[r2SCAN+rVV10 with HSE06 band edges] α-beryllium chloride, Mg dopant on a Be site: E(+1/0) - E_VBM = 1.18 eV, donor ionization energy (+1/0) = 6.67 eV, acceptor ionization energy (0/-1) = 7.54 eV, E_CBM - E(0/-1) = 0.31 eV